Simulation summary

- c-BP, +1.5% biaxial strain in (110), no Poisson relaxation: DFT-PBEsol harmonic average of the effective mass of holes over crystal directions 0.278 m_0, strain energy Es 7.077 meV/atom, direction-averaged in-plane stress σip (positive for tension) 6.414 GPa
- ordered Sc0.5Al0.5N [#166], (0001) in-plane biaxial strain of +1.6%: GLLB-SC harmonic average of the effective mass of holes over crystal directions 0.567 m_0
- GaBPSb [#156]: r2SCAN+D3(BJ) harmonic average of the effective mass of holes over crystal directions 0.240 m_0
- wurtzite CdS, P = 4 GPa: TASK harmonic average of the effective mass of holes over crystal directions 0.469 m_0; vs experiment: CdS (P63mc) at ambient pressure: hole mass 0.8 m_e (density-of-states)